First-principles data

compound, symmetry, method, electronic permittivity by r2SCAN
MgZn3Se4, P-43m, r2SCAN, 5.77